First-principles data

Task: estimate the r²SCAN molecular dynamics result for the recoil ejection of Si(SiH)F2 from the surface of HF-treated Si(111) (starting termination of one H per top Si, uptake of 1.7 HF per nm²) (Si(SiH)F$_2$ with 3 Si-Si bonds to the surface given 24.88 eV of translational energy straight out along the normal, its Si starting 2.98 Å under the highest atom, single run in a 1.15 nm² cell at 0 K).
Answer: vertical displacement of Si(SiH)F$_2$ at 63.56 fs 3.50 Å and vertical displacement of Si(SiH)F$_2$ at 74.91 fs 4.03 Å